Calculated properties

crystal & symmetry & system & method & remark & result & expt. \\
\hline
Mo2CrN3 & R32 & - & MACE-MPA-0 (machine-learned potential) & - & enthalpy of formation -0.37 eV/atom & - \\
BiBaLi & P-62m, No. 189 & +1% uniaxial strain along [0001] & HSE06@PBE & - & calculated energy gap 1.08 eV & - \\
Zr10AlPb6Sn & P-31m & - & DFT-PBEsol & - & density of states N(E) averaged over approximately E$_F$ ± 0.4 eV 0.608 states/eV per atom & - \\
Ga$_3$AlCu$_4$O$_8$ & P-3m1, No. 164 & - & PBEsol+U & - & calculated energy gap 1.27 eV & - \\
AlAuCl$_4$ & C2/m, No. 12 & at 4 GPa & PBE+D3(BJ) & - & mean atomic volume 19.9 Å³/atom & - \\
ZnMgO$_2$ & Pm, No. 6 & - & DFT-PBEsol & - & conduction-band effective mass 0.25 mₑ & - \\
TiNbSn$_2$O$_6$ & I4mm, No. 107 & - & DFT (LDA) & - & density of states N(E) averaged over approximately E$_F$ ± 0.2 eV 0.253 states/eV per atom & - \\
SrTi2SnO6 & P4/mmm & - & DFT-HSE06 & - & calculated energy gap 2.54 eV & - \\
Cs$_2$SiSe$_3$ & C2/m, No. 12 & +3.6% shear strain between [001] and [010] & PBE+D3(BJ) & - & conduction-band effective mass 1.20 mₑ & - \\
Cs$_2$Ge$_2$Br$_3$I$_3$ & Cm, No. 8 & - & DFT-PBEsol & - & shortest I–X distance (X in the first shell) 2.802 angstrom; longest I–X distance (X = first-shell neighbor) 2.890 angstrom & - \\
Ruddlesden-Popper Sr2ZrO4 & I4/mmm & - & rigid-ion Morse (force field) & - & mean atomic volume 15.8 Å³/atom & - \\
Bi$_2$S$_3$ & R-3m, No. 166 & -0.75% biaxial strain in the (0001) plane & r2SCAN+D3(BJ) & - & lattice parameter a 3.983 angstrom; c-axis length 28.26 angstrom; calculated density 6.596 g/cm^3; average nearest-neighbour interatomic distance 2.767 angstrom; shortest Bi–X distance (X in the first shell) 2.717 angstrom; longest Bi–X distance (X = first-shell neighbor) 2.966 angstrom & unstrained Bi2S3 (Pnma): density 7 g/cm³ \\
C15 Zn$_2$Mg & Fd-3m, No. 227 & - & DFT-PBEsol & - & calculated density 5.385 g/cm^3; average nearest-neighbour interatomic distance 2.714 angstrom; lattice parameter a 7.259 angstrom; avg. NN distance at the Zn site (6 neighbors) 2.567 angstrom & Zn2Mg (η', distorted Ni2In (B8_2) type, P21/m): density 4.34 g/cm³ (density from lattice constants, precipitate in Al-Zn-Mg alloy, electron diffraction) \\
SnGeO$_4$ & Cmmm, No. 65 & -0.5% biaxial strain in the (001) plane & PET-MAD-S 1.6 (machine-learned potential) & without LO-TO splitting & maximum zone-center phonon frequency (no LO-TO splitting) 812 1/cm & - \\
Na3BS3 & C2/c & +3% shear strain between [001] and [010] & DFT-PBEsol & - & static dielectric constant ε$_0$ 13.8 & - \\
Ti$_3$TaSe$_8$ & P-3m1, No. 164 & +3.6% biaxial strain in the (0001) plane, other dimensions held & PBE+D3(BJ) & - & average nearest-neighbour interatomic distance 2.583 angstrom; shortest Ta–X distance (X in the first shell) 2.626 angstrom; longest Ta–X distance (X = first-shell neighbor) 2.626 angstrom & - \\
sulvanite-type Cu3NbS4 & P-43m & - & DFT-PBE & - & static dielectric constant ε$_0$ 6.6 & - \\
NbS$_2$ & - & atomically thin sheet, +3% biaxial strain in its plane & GFN1-xTB (tight binding) & - & lowest q = 0 optical phonon frequency ν$_{opt}$ (minus sign if imaginary) 166.7 1/cm & - \\
PtHfSe$_4$ & P2/m, No. 10 & - & PBE+D3(BJ) & doubtful: the gap is so narrow that the bands may be crossed or inverted & calculated E$_g$ (direct) 0.573 eV & - \\
ZnCdS$_2$ & P-4m2, No. 115 & on the lattice of CdZnSe2 & DFT-r2SCAN & - & lowest q = 0 optical phonon frequency ν$_{opt}$ (minus sign if imaginary) 72.24 1/cm & - \\
HfTiCN & R3m, No. 160 & +3.6% uniaxial strain along [1-100], other dimensions held & DFT-PBE & - & calculated energy gap 0.00 eV & - \\
Co$_2$RuNb & Pmm2, No. 25 & +1% uniaxial strain along [100], other dimensions held & DFT-PBEsol & - & density of states N(E) averaged over approximately E$_F$ ± 0.4 eV 1.087 states/eV per atom; E$_{strained}$ − E$_{unstrained}$ 1.217 meV/atom; uniaxial stress (tension positive) 3.679 GPa & - \\
ScI2 & Fm-3m & - & rev-vdW-DF2 & - & mean atomic volume 33.0 Å³/atom & - \\
Ag2Hf2O5 & P4/mmm & - & RPBE & doubtful: it includes the strain energy of another functional's geometry & enthalpy of formation -1.93 eV/atom & - \\